Calculated properties

Calculations on the point defect Zn_Ga (site 3 of 4) in In3Ga4P5As2 (R3m, #160) (1-in-12 replacement) with PBEsol (remark: doubtful: it relaxed to a cell whose proportions differ from the given one's by over 8%) yield a substitution energy of 0.52 eV.
With PBEsol, we obtain for the point defect F_N (next to 3 Mo and 2 Zr) in ZrMoN2 (P-6m2, #187) (1-in-16 replacement) a substitution energy of -1.81 eV.
Calculations on Ta substituting for Nb in Mg3Nb6O11 (P-3m1) (1 in 12) with rev-vdW-DF2 (remark: doubtful: it includes the strain energy of another functional's geometry) yield a substitution energy of -0.26 eV.
Calculations on the point defect Pb_Ag in AgHg2GaS4 (I-42m, #121) (1-in-4 replacement) with PET-OMat-S (machine-learned potential) yield a substitution energy of 0.07 eV.
Calculations on the point defect O_S (site 2 of 4) in Hf4S4SeTe3 (P3m1, #156) (1-in-12 replacement) with r2SCAN (remark: doubtful: it includes the strain energy of another functional's geometry) yield a substitution energy of -2.01 eV.
With r²SCAN+rVV10, we obtain for Mg substituting for Mn in Ba3Mn2WO9 (P-3m1) (1 in 4) a substitution energy of -1.58 eV.
With TPSS, we obtain for the point defect Zr_Ta in L12 TaRh3 (Pm-3m, #221) (1-in-8 replacement) (remark: doubtful: it includes the strain energy of another functional's geometry) a substitution energy of -0.49 eV.
Calculations on the point defect Zn_Cd in K4CdCl6 (R-3c, #167) (1-in-4 replacement) with vdW-DF2 (remark: doubtful: it includes the strain energy of another functional's geometry) yield a substitution energy of 0.09 eV.
Calculations on Mg substituting for Mo (15-fold site) in Mo5Si3 (C2/c) (1 in 20) with PBEsol yield a substitution energy of 1.07 eV.
With PBEsol, we obtain for the point defect Fe_Ti in alpha-Ti (P63/mmc, #194) (1-in-36 replacement) a substitution energy of 0.48 eV.
With HSE06, we obtain for Sn substituting for Mo (site 2 of 2) in β-MgMoO4 (C2/m) (1 in 4) (remark: doubtful: it includes the strain energy of another functional's geometry) a substitution energy of 7.63 eV.
Calculations on the point defect Si_Pd (site 1 of 2) in D022 TaPd3 (1-in-27 replacement) with PET-OMat-S (machine-learned potential) yield a substitution energy of 0.29 eV.
Calculations on the point defect Mo_W in Nb3WC4 (R-3m, #166) (1-in-4 replacement) with AM05 (remark: doubtful: it includes the strain energy of another functional's geometry) yield a substitution energy of -0.21 eV.
Calculations on the point defect P_S in AgBiSBr2 (Cmcm, #63) (1-in-6 replacement) with vdW-DF-cx (remark: doubtful: it includes the strain energy of another functional's geometry) yield a substitution energy of 1.51 eV.
With r²SCAN+SOC, we obtain for the point defect Hf_Ta in ordered Ta0.5Nb0.5Mo (P4/mmm, #123) (1-in-8 replacement) a substitution energy of 0.48 eV.
With MACE-MPA-0+D3(BJ) (machine-learned potential), we obtain for the point defect As_S (site 2 of 2) in Ag2B2S3Se (C2, #5) (1-in-12 replacement) a substitution energy of 1.53 eV.
With PBEsol, we obtain for the point defect Ge_C in Ti4InSiC2 (P-6m2, #187) (1-in-8 replacement) a substitution energy of 3.64 eV.
Calculations on the point defect P_Sb in pyrochlore Ca2Sb2O7 (1-in-8 replacement) with PET-OMat-S (machine-learned potential) yield a substitution energy of -0.13 eV.
Calculations on the point defect Si_Al (next to 5 Al, 2 Rh and 2 Ti) in Ti2RhCuAl8 (P4/mmm, #123) (1-in-16 replacement) with PBEsol yield a substitution energy of -0.46 eV.
With r2SCAN, we obtain for Hf substituting for V in VMo7 (R-3m) (1 in 4) a substitution energy of 0.21 eV.
With LDA, we obtain for the point defect Sn_As in ordered InP0.75As0.25 (Pmm2, #25) (1-in-4 replacement) a substitution energy of 1.45 eV.
With r²SCAN+SOC, we obtain for Si substituting for Ga (site 1 of 3) in Ga5Al2Sb7 (P1) (1 in 10) (remark: doubtful: it includes the strain energy of another functional's geometry) a substitution energy of 1.60 eV.
With r2SCAN, we obtain for the point defect Sr_Ba (5-fold site) in Ba5Al5Si (P-6m2, #187) (1-in-15 replacement) a substitution energy of -0.02 eV.
With MACE-MPA-0 (machine-learned potential), we obtain for the point defect As_N (next to 3 Ca and 3 Zr) in Ca4Zr3TaN8 (R-3m, #166) (1-in-16 replacement) a substitution energy of 3.89 eV.